CH4CsN3 (Pnma), electrons
functional: HSE06+SOC
Seebeck coefficient at 900 K and a carrier concentration of 1e+18 cm⁻³: -766 μV K⁻¹
Seebeck coefficient at 900 K and a carrier concentration of 1e+19 cm⁻³: -568 μV K⁻¹
Seebeck coefficient at 900 K and a carrier concentration of 1e+20 cm⁻³: -368 μV K⁻¹
Seebeck coefficient at 900 K and a carrier concentration of 1e+21 cm⁻³: -164 μV K⁻¹

Ba3 O9 Sc4 (R-3, rhombohedral), holes
functional: r²SCAN+SOC
Seebeck coefficient at 900 K and a carrier concentration of 1e+18 cm⁻³: 821 μV K⁻¹
Seebeck coefficient at 900 K and a carrier concentration of 1e+19 cm⁻³: 623 μV K⁻¹
Seebeck coefficient at 900 K and a carrier concentration of 1e+20 cm⁻³: 426 μV K⁻¹
Seebeck coefficient at 900 K and a carrier concentration of 1e+21 cm⁻³: 239 μV K⁻¹

F2 O1 Si1 (Pnna, orthorhombic), holes
functional: r²SCAN+SOC
remark: The holes are so heavy that they may hop rather than move in bands, which the calculation assumes
Seebeck coefficient at 900 K and a carrier concentration of 1e+18 cm⁻³: 876 μV K⁻¹
Seebeck coefficient at 900 K and a carrier concentration of 1e+19 cm⁻³: 678 μV K⁻¹
Seebeck coefficient at 900 K and a carrier concentration of 1e+20 cm⁻³: 480 μV K⁻¹
Seebeck coefficient at 900 K and a carrier concentration of 1e+21 cm⁻³: 281 μV K⁻¹

Mo1 S1 Se1 (P-6m2, hexagonal), conduction-band electrons
functional: r²SCAN+SOC
remark: The undoped crystal's own electrons and holes change the coefficient by 10 μV/K or more up to 10¹⁸ per cm³ at 600 K and up to 10¹⁹ at 900 K, and the second set's often at heavier doping and lower temperature too. Those values hang on the gap, and on giving electrons and holes the same relaxation time. r2SCAN usually makes a gap too narrow. HSE06 gives these bands a gap of 0.97 eV
Seebeck coefficient at 900 K and a carrier concentration of 1e+18 cm⁻³: -138 μV K⁻¹
Seebeck coefficient at 900 K and a carrier concentration of 1e+19 cm⁻³: -370 μV K⁻¹
Seebeck coefficient at 900 K and a carrier concentration of 1e+20 cm⁻³: -243 μV K⁻¹
Seebeck coefficient at 900 K and a carrier concentration of 1e+21 cm⁻³: -88 μV K⁻¹

Sr3SiO (Pnma), holes
functional: HSE06+SOC
Seebeck coefficient at 900 K and a carrier concentration of 1e+18 cm⁻³: 354 μV K⁻¹
Seebeck coefficient at 900 K and a carrier concentration of 1e+19 cm⁻³: 401 μV K⁻¹
Seebeck coefficient at 900 K and a carrier concentration of 1e+20 cm⁻³: 216 μV K⁻¹
Seebeck coefficient at 900 K and a carrier concentration of 1e+21 cm⁻³: 69 μV K⁻¹

Cu2 Hg1 S4 Sn1 (Pmn21, orthorhombic), holes
functional: r²SCAN+SOC
remark: The undoped crystal's own electrons and holes change the coefficient by 10 μV/K or more up to 10¹⁹ per cm³ at 300 K, up to 10²⁰ at 600 K and up to 10²⁰ at 900 K, and the second set's often at heavier doping and lower temperature too. Those values, of which some even have their sign reversed, hang on the gap, and on giving electrons and holes the same relaxation time. r2SCAN usually makes a gap too narrow. HSE06 gives these bands a gap of 0.74 eV
Seebeck coefficient at 900 K and a carrier concentration of 1e+18 cm⁻³: -71 μV K⁻¹
Seebeck coefficient at 900 K and a carrier concentration of 1e+19 cm⁻³: -53 μV K⁻¹
Seebeck coefficient at 900 K and a carrier concentration of 1e+20 cm⁻³: 146 μV K⁻¹
Seebeck coefficient at 900 K and a carrier concentration of 1e+21 cm⁻³: 157 μV K⁻¹

Gd2S3-type Sc2O3 (Pnma, orthorhombic), holes
functional: HSE06+SOC
Seebeck coefficient at 900 K and a carrier concentration of 1e+18 cm⁻³: 779 μV K⁻¹
Seebeck coefficient at 900 K and a carrier concentration of 1e+19 cm⁻³: 581 μV K⁻¹
Seebeck coefficient at 900 K and a carrier concentration of 1e+20 cm⁻³: 383 μV K⁻¹
Seebeck coefficient at 900 K and a carrier concentration of 1e+21 cm⁻³: 186 μV K⁻¹

B1 Br1 Mg2 N2 (C2/c, monoclinic), holes
functional: r²SCAN+SOC
Seebeck coefficient at 900 K and a carrier concentration of 1e+18 cm⁻³: 789 μV K⁻¹
Seebeck coefficient at 900 K and a carrier concentration of 1e+19 cm⁻³: 590 μV K⁻¹
Seebeck coefficient at 900 K and a carrier concentration of 1e+20 cm⁻³: 392 μV K⁻¹
Seebeck coefficient at 900 K and a carrier concentration of 1e+21 cm⁻³: 198 μV K⁻¹